Calculated properties

Boltzmann equation in PET-MAD, on a structure that the potential relaxed and DFT didn't, with Pb's mass set to 40 gives BePbGeO4 [Pnma] (temperature: 300, mass of: Pb, mass: 40.0) a direction-averaged lattice thermal conductivity κ_lat at 300 K from the phonon BTE with a machine learning potential and one element's atomic mass altered of 5.49 W/m·K, a lattice thermal conductivity along the most conductive direction at 300 K from the Boltzmann transport equation (machine-learned potential, atomic mass of one element changed) of 6.55 W/m·K, a lattice thermal conductivity along the least conductive direction at 300 K (BTE, machine-learned potential, atomic mass of one element changed) of 4.02 W/m·K, a κL,max/κL,min at 300 K with the mass of one element altered (MLIP, BTE) of 1.63, an average κL at 300 K without isotope scattering (MLIP, BTE, one element's mass altered) of 5.52 W/m·K and a mean frequency-normalised phonon broadening at 300 K from Boltzmann transport using an ML force field with one element's atomic mass artificially changed of 1.8 %. Boltzmann equation in PET-OMat, on a structure that the potential relaxed and DFT didn't, with La's mass set to 209 gives LaRhO3 [Pnma] (temperature: 300, mass of: La, mass: 209.0) a direction-averaged lattice thermal conductivity κ_lat at 300 K from the phonon BTE with a machine learning potential and one element's atomic mass altered of 3.99 W/m·K, a lattice thermal conductivity along the most conductive direction at 300 K from the Boltzmann transport equation (machine-learned potential, atomic mass of one element changed) of 4.05 W/m·K, a lattice thermal conductivity along the least conductive direction at 300 K (BTE, machine-learned potential, atomic mass of one element changed) of 3.95 W/m·K, a κL,max/κL,min at 300 K with the mass of one element altered (MLIP, BTE) of 1.03, an average κL at 300 K without isotope scattering (MLIP, BTE, one element's mass altered) of 4.00 W/m·K and a mean frequency-normalised phonon broadening at 300 K from Boltzmann transport using an ML force field with one element's atomic mass artificially changed of 3.1 %.